Simulation summary

crystal  symmetry  case  method  N(E) within ~0.2 eV of EF [states/eV per atom]
Zr4VN4(101) surface  I4/m  slab thickness = 7.6 Å  r2SCAN+rVV10  0.705